Simulation summary

According to DFT-r2SCAN, an O atom (bonded to 2 Ga and 1 Zn; to 1 In, 2 Ga and 1 Zn without the defect; 2.93 Å from the defect) at an O vacancy (charge 0; the missing O was bonded to 2 In and 1 Zn; nearest metals In at 2.1 Å, In at 2.2 Å, Zn at 2.5 Å, Zn at 2.8 Å and Zn at 3.6 Å) in low-density amorphous structure of InGaZnO4 at 4.75 grams per cubic centimetre (remark: such values missed their lab check; a learned potential made the glass) has a NQCC C_Q for ¹⁷O of 4.40 MHz and an asymmetry parameter η of the electric field gradient tensor of 0.40.